LDA run on MgScGa (space group F-43m), (110) surface plane, 6.8-Å-thick slab finished: calculated energy band gap = 0.00 eV
MACE-MPA-0 (machine-learned potential) run on Mn2AlO6 (space group P-31m), (10-10) surface, 16.3 Å film finished: γ_surf = 1.75 J/m2
r2SCAN run on TiRuAl5 (space group P4/mmm), Hf substituting for Ti, 1 in 4 finished: energy of substitution = -0.14 eV
r2SCAN+D3(BJ)-ATM run on ScCu5 (space group P6/mmm), substitutional palladium impurity at the copper site (6-fold site), 3.33% Pd doping finished: density of states N(E) averaged over approximately E_F ± 0.4 eV = 0.518 states/eV per atom
r2SCAN run on InAl7N8 (space group Pm), substitutional oxygen impurity at the nitrogen site (site 2 of 8), 1/16 substitution finished: a = 5.489 angstrom, b-axis length = 3.156 angstrom, c lattice constant = 10.28 angstrom, average distance from the dopant site to its 4 nearest neighbors = 2.024 angstrom, change in average atomic volume = 1.229 %
r2SCAN+rVV10 run on MoSCl3 (space group P-1), As substituting for S, 1 in 8 finished: M_tot per cell = 7 Bohr magnetons, maximum local spin moment = 0.767 Bohr magnetons
PBEsol run on Mg2Zr4In9Pb (space group Cm), middle pair finished: density of states N(E) averaged over approximately E_F ± 0.4 eV = 0.494 states/eV per atom, pair binding energy (negative = bound) = -0.064 eV
r2SCAN+D3(BJ)-ATM run on RaI4 (space group P-1), Te substituting for I (site 2 of 4), 1 in 24 (remark: doubtful: the cells may differ in a second way, such as a distortion that only some of them made, so their differences needn't come from the stated change) finished: calculated maximum gap around the Fermi energy = 0.999 eV, calculated energy of the lowest unoccupied state relative to the highest occupied state = 0.999 eV